DFT results

polar orthorhombic (Pca21) Hf0.5Zr0.5O2 with Ti on 6.25% of the cation sites, (001) film at -2% biaxial strain, one quasi-random Hf15Zr15Ti2O64 cell, uniform polarization reversal with oxygen crossing the cation planes, through Pbcm by r2SCAN+rVV10 (remark: this method missed its lab check; real films switch at far lower fields) → intrinsic E<sub>c</sub> from the steepest slope of the path (forward) 16.4 MV/cm, intrinsic switching field from the maximum slope of the energy path, backward 15.4 MV/cm
IrSn4 (space group I41/acd), r2SCAN structure by r2SCAN + spin-orbit coupling → ballistic conductance per unit area across the (001) plane 0.242 ×10¹⁵ S/m², ballistic conductance per unit area across the (100) plane 0.310 ×10¹⁵ S/m², ballistic conductance per unit area across the (110) plane 0.313 ×10¹⁵ S/m², ballistic conductance per unit area across the (101) plane 0.312 ×10¹⁵ S/m², ballistic conductance per unit area across the (111) plane 0.314 ×10¹⁵ S/m²
the gas-phase dissociative ionization e⁻ + InHFCl → InFCl + H⁺ + 2 e⁻ by ωB97M-V//ωB97X-D3(BJ) (remark: not checked against measurements) → thermochemical threshold E<sub>th</sub>(0 K) 16.37 eV
OH-terminated m-HfO<sub>2</sub>(-111) (terminal OH: 2.3 nm⁻², bridging OH: 2.3 nm⁻²), C atom (bonded to 2 H, C and Al; C-C 1.54 Å, C-Al 1.98 Å) of intact adsorbed AlEt3, at a coverage of 0.76/nm² by r2SCAN+rVV10 (remark: a bond of the surface opens) → length of the C–H bond 1.10 angstrom, vertical offset Δz from the highest non-H atom of the pre-adsorption surface 2.4 angstrom
reaction cyclo[C(CH3)(O)CHCHCHCH]* → (MeCp)* + O* on Ir(211) by RPBE//rev-vdW-DF2 (remark: not checked against measurements) → energy of reaction with all species adsorbed separately -0.89 eV
bare Ru(0001), reaction MoO2Cl2 → MoO2Cl2* (between the inhibitors) at a full inhibitor layer of bis(dimethylamino)dimethylsilane (bound by SiMe2(NMe2)2 → SiC6H17N2* + ½ H2; 1.9 per nm²), 1.57 nm² cell, gas at 10 Pa by transition-state theory on r2SCAN+rVV10 (remark: not checked against measurements; from a constrained structure, not a true saddle; the adsorbed precursor is ionized, so this holds only at about one per cell; the inhibitors move aside, over an unknown barrier; the top may be a constrained point on the way into the layer; with estimated vibrations) → Arrhenius activation energy at 400 °C, relative to the adsorbed state 0.25 eV, log10(ν / s⁻¹) of the reaction out of the adsorbed state at 400 °C 12.2, log10 of the surface reaction rate constant relative to the adsorbed state, k in s⁻¹, T = 400 °C 10.3
the aqueous reaction H2O + Ge(GeH3)4 → GeH4 + Ge(OH)(GeH3)3, undissociated molecules at 1 mol/L in pure water, no explicit solvent by ωB97M-V/SMD//B3LYP-D4 (remark: checked against only a few measurements) → reaction free energy at 25 °C 22.0 kJ mol⁻¹, electronic reaction energy 44.4 kJ mol⁻¹
wurtzite aluminium nitride (space group P6<sub>3</sub>mc), Vac<sub>N</sub> defect, μ<sub>tot</sub>(q = +2) = 1 μB, μ<sub>tot</sub>(q = +1) = 0 μB by DD-r2SCAN (remark: such values missed their lab check) → spectral width of the emission at T = 0 K (e⁻ capture, initial q = +2) 0.54 eV
clean Mo(110) surface, Cl atom (in Cl3Si; bonded to Si, and to Mo of the surface) of the adsorbed product of the step SiCl4 → SiCl3* + Cl*, at a coverage of 0.89/nm² by RPBE ΔSCF on r2SCAN+rVV10 geometries (remark: its lab check passed, but had no case like this; the product may have lower forms) → binding energy E<sub>b</sub> of the chlorine 2p3/2 level with respect to the Fermi energy after calibration to one experimental line 199.35 eV
isolated system of one neutral lithium atom and one neutral carbon atom, projectile: C, target: Li at rest, energy: lab frame, scattering: classical, potential: repulsive part, state: lowest found by scalar-relativistic r2SCAN (remark: not checked against measurements) → S<sub>n</sub>(E = 273 eV) 94.5 eV Å², S<sub>n</sub>(E = 819 eV) 122 eV Å², S<sub>n</sub>(E = 2731 eV) 128 eV Å², S<sub>n</sub>(E = 8192 eV) 98.5 eV Å²
gaseous ZrF4(NCMe), name: (acetonitrile)tetrafluorozirconium by ωB97M-V//ωB97X-D3(BJ) → cation energy change on optimisation from the neutral molecule's geometry (cation isomerises) -2.33 eV
gaseous AsF2Cl⁻, doublet, anion of: chlorodifluoroarsine by ωB97X-D3(BJ) → maximum Hirshfeld atomic spin population for F 0.07, Hirshfeld spin density on Cl 0.05
first intermediate in the aqueous cleavage of the Si-Si bond of Si(OH)3-SiH3 (a cluster model of silicon) by water (helped by F⁻), 3 further explicit waters, etchant at 1 mol/L, associative path; at this point: adduct by B3LYP-D4/C-PCM → Si-Si bond distance (bond to the leaving group) 2.355 angstrom
gaseous Hf(vinyl)4, name: tetravinylhafnium by binary-encounter-Bethe (BEB) theory on Hartree-Fock orbitals with an ωB97M-V threshold (remark: not checked against measurements; Hartree-Fock's electronic state may differ from DFT's) → 70 eV total electron ionisation (EI) cross-section 24.0 Å², 100 eV total electron ionisation (EI) cross-section 23.1 Å², 200 eV total electron ionisation (EI) cross-section 18.1 Å², 500 eV total electron ionisation (EI) cross-section 10.5 Å², 1000 eV total electron ionisation (EI) cross-section 6.35 Å²
gaseous CF2Cl, name: chlorodifluoromethyl radical by ωB97M-V without VV10//ωB97X-D3(BJ) → dipole moment 0.46 D
clean Cu(111) surface, tetrakis(tert-butoxo)hafnium adsorbed on a full inhibitor layer of aniline (bound by aniline → C6H6N* + ½ H2; 5.4 per nm²), 1.48 nm² supercell, gas pressure 10 Pa by transition-state theory on optB88-vdW//r2SCAN+rVV10 (remark: not checked against measurements; with estimated vibrations) → log10 of the equilibrium fractional coverage by the intact molecule at 250 °C, ignoring reactions -8.1
rupture of the Zr–N linkage of Zr(OH)<sub>3</sub>-NH<sub>2</sub>, a molecular model of the oxidised zirconium nitride surface, by the F⁻ anion in aqueous medium, 3 additional explicit water molecules, 1 M etchant, pathway in which the metal first binds the incoming group by LC-ωPBE-D3(BJ)/SMD//B3LYP-D4 (remark: this method missed its lab check; includes the metal's uptake of water; the metal may hold too few waters) → ΔG of the reactant complex vs. separated reactants (25 °C) -76.6 kJ mol⁻¹, ΔG‡(TS1) vs. separated reactants (Zr–F formation, 25 °C) -38.5 kJ mol⁻¹, Gibbs energy with respect to the infinitely separated reactants of the intermediate with the bond intact and a new group other than water coordinated to the metal at 25 °C -106.5 kJ mol⁻¹, ΔG<sub>TS2</sub> relative to the free reactants (Zr-N breaking, T = 25 °C) -65.9 kJ mol⁻¹, ΔG of the product complex vs. separated reactants (25 °C) -93.0 kJ mol⁻¹
wurtzite AlN with 8.33% Ca and 8.33% Hf on the cation sublattice, (0001)-oriented film at -3% biaxial strain, single Al<sub>40</sub>Ca<sub>4</sub>Hf<sub>4</sub>N<sub>48</sub> special quasirandom structure by GGA-PBEsol (remark: not checked against measurements) → lattice parameter a 3.114 angstrom, c-axis lattice parameter 5.167 angstrom
the product complex of the gas-phase reaction Si(CH3)2(N(CH3)2)2 + Si(NH2)(OSiH3)3 → Si(CH3)2(N(CH3)2)(NHSi(OSiH3)3) + HN(CH3)2, singlet; second reactant: a molecular model of an amino group on oxide; surface modeled: silicon oxynitride by ωB97X-D3(BJ) → r_H–N (bond formed during the reaction) 1.01 angstrom, MBO(H–N) for the bond formed during the reaction 0.97
SiF<sub>2</sub>I<sub>2</sub> on Ni-terminated δ-Ni<sub>2</sub>Si(100), axes b < a < c by optB88-vdW//rev-vdW-DF2 (remark: the same calculation in rev-vdW-DF2 missed its lab check) → E<sub>ad</sub> (negative = bound) -1.47 eV, formation energy (gas-phase reference states: HF, SiH<sub>4</sub>, HI, H<sub>2</sub>) -5.37 eV
β-Si3N4 (space group P63/m), C on N's site next to C on Si's site, charge +3, on the N site with 3 Si at 1.73 to 1.74 Å by r²SCAN (remark: such values missed their lab check) → defect-induced change in the 2p binding energy of one silicon atom 3.4 Å from the center of the defect (initial-state model, relative to the perfect crystal) 1.76 eV, defect-induced change in the 2p binding energy of one silicon atom 3.5 Å from the center of the defect (initial-state model, relative to the perfect crystal) 2.05 eV, defect-induced change in the 2p binding energy of one silicon atom 3.6 Å from the center of the defect (initial-state model, relative to the perfect crystal) 1.54 eV, defect-induced change in the 1s binding energy of one nitrogen atom 3.7 Å from the center of the defect (initial-state model, relative to the perfect crystal) 1.50 eV, defect-induced change in the 1s binding energy of one nitrogen atom 3.8 Å from the center of the defect (initial-state model, relative to the perfect crystal) 1.46 eV, defect-induced change in the 1s binding energy of one nitrogen atom 5.2 Å from the center of the defect (initial-state model, relative to the perfect crystal) 2.70 eV
isolated system of one neutral zinc atom and one neutral niobium atom, lowest electronic state located, positive if the negative end points away from Nb by scalar-relativistic r2SCAN → μ(R = 2.2 Å) 0.49 D, μ(R = 2.4 Å) -0.20 D, μ(R = 2.6 Å) 0.97 D
hydroxylated beta-Ga<sub>2</sub>O<sub>3</sub> (010) surface with 5.8 terminal and 5.8 bridging OH groups per square nanometre, reaction O-H* + TiCl4 → O-TiCl3* + HCl (first ligand exchange), surface supercell of 1.37 nm² by ωB97M-V//r2SCAN+rVV10 (remark: not checked against measurements) → adsorption energy prior to reaction, negative for binding -1.87 eV, ΔE<sub>rxn</sub> from the separated reactants to the separated products, at the most favourable site found -1.58 eV
the aqueous oxidation of the Si-H bond of Si(NH2)3-H (a cluster model of hydrogen-rich nitride or polysilazane) by peracetic acid, 3 further explicit waters, etchant at 1 mol/L, multistep oxidation by PBE0-D3(BJ)/SMD//B3LYP-D4 (remark: this method missed its lab check; the change with temperature is unreliable; probably overstates the barrier, as another protonated group would leave first) → log10 of the pseudo-first-order Eyring rate constant per bond in s⁻¹ at 80 °C and 1 mol/L etchant 7.5
a Si dangling bond (backed by one Ge, one O and one Si) near the interface of HfO2/SiO2 on Si0.75Ge0.25(001) strained to Si, 0.6 Å into the Si0.75Ge0.25 from interface 1, the upper (001) face of Si0.75Ge0.25 against SiO2, total charge 0, reaction: Si-H + H2O → Si-OH + H2 by RPBE (remark: one path at one site in one model; the products have a lower arrangement; not checked against measurements) → FS energy vs. lone neutral passivated center and H<sub>2</sub>O(g) 0.89 eV
clean TiN(100), reaction RuCp2 → C10H9Ru* + H* (by C-H scission, with the H going to the surface's N; RuCp2 = bis(cyclopentadienyl)ruthenium) at a full inhibitor layer of 3-hexyne (bound by hexyne → C6H9* + ½ H2; 2.8 per nm²), 1.78 nm² supercell, gas pressure 10 Pa by transition-state theory on rev-vdW-DF2//r2SCAN+rVV10 (remark: not checked against measurements; a spectator ligand has slipped on or left its metal; an unconfirmed saddle; its electronic state is in doubt; with estimated vibrations) → log10 of the surface reaction rate constant relative to the adsorbed state, k in s⁻¹, T = 250 °C -17.7
*SiH<sub>3</sub>I → *SiH<sub>2</sub>I + *H on TaSi<sub>2</sub>(10-12) (Si-terminated) by harmonic transition-state theory on rev-vdW-DF2 (remark: this method missed its lab check on barriers; it probably has a faster way to split; the saddle is mainly another motion than the bond's breaking) → log10(k<sub>f</sub>/s⁻¹) at 200 °C 11.2, log10(k<sub>f</sub>/s⁻¹) at 300 °C 11.4, log10(k<sub>f</sub>/s⁻¹) at 400 °C 11.5, common logarithm of the rate constant of the back reaction in s⁻¹ per site, at 300 °C and unit coverages 3.3, log10 of the reactive sticking probability at 300 °C -0.8
gas-phase dissociative electron attachment e⁻ + Hhfac → CF3C(OH)CC(O)CF3 + H⁻, parent molecule: hexafluoroacetylacetone (enol) by ωB97M-V//ωB97X-D3(BJ) (remark: not checked against measurements) → thermochemical threshold E<sub>th</sub>(0 K) 4.36 eV
SiH3SiH adsorbed on Mo/Si-terminated tetragonal MoSi2(110) by rev-vdW-DF2 → q<sub>Bader</sub>(ads) -0.37 e, adsorption-induced work function change at a coverage of one adsorbate per 1.25 nm² 0.19 eV, highest harmonic wavenumber of the adsorbate 2114 cm^-1
pristine InP(110), reaction PH2C(CH3)3(g) → PHC(CH3)3* + H* (dissociative adsorption; PHC(CH3)3 goes to the In atom and H to the P atom) at two bonded surface atoms (bare In and bare P), simulation cell of area 1.47 nm² by transition-state theory on r2SCAN+rVV10 (remark: this method missed its lab check on barriers) → log10(k<sub>f</sub>/s⁻¹) at 400 °C starting from the adsorbed pre-reaction complex 3.7, log10(k<sub>f</sub>/s⁻¹) at 550 °C starting from the adsorbed pre-reaction complex 5.4, log10(k<sub>f</sub>/s⁻¹) at 700 °C starting from the adsorbed pre-reaction complex 6.6
fluorinated α-Al2O3(0001), with 15.3 F per nm², reaction Al* + 3 F* + 2 CH3CN(g) → Al vacancy + AlF3(CH3CN)2(g) at a top Al atom (originally bonded to 3 O and 3 F), 1.37 nm² cell by ωB97M-V//r2SCAN+rVV10 (remark: not checked against measurements) → overall reaction energy, normalised to the number of atoms removed 2.85 eV
Si(OH)<sub>3</sub>-SnH<sub>3</sub> + H<sub>2</sub>O<sub>2</sub> reaction in water (Si–Sn bond oxidation, cluster model of SiGeSn), with 3 extra water molecules treated explicitly, 1 mol L⁻¹ etchant, oxidation via a multistep mechanism by PBE0-D3(BJ)/SMD//B3LYP-D4 (remark: this method missed its lab check) → Gibbs free energy of activation ΔG‡ at 25 °C for the greatest climb from the reactants or any previously reached minimum 62.9 kJ mol⁻¹, log10 of the pseudo-first-order Eyring rate constant per bond in s⁻¹ at 25 °C and 1 mol/L etchant 1.8